Calculated properties

## 2D Ga2S3 monolayer of the α-In2Se3 structure type, at +4% biaxial strain, in a form with sixfold metals and the middle anion moved along a lattice vector, on the polar form's lattice
r2SCAN+rVV10 results
remark: not checked against measurements
E − E_polar: 9.77 meV per 5-atom cell